formula	case	theory	remark	length of the new Si-Si bond in the product [Å]
Si(100)-2×1:H, with a single H on every dimer atom	reaction Si-H* + SiCl4 → Si-SiCl3* + HCl, 1.18 nm² periodic slab model	r2SCAN+rVV10	other bonds change too	2.32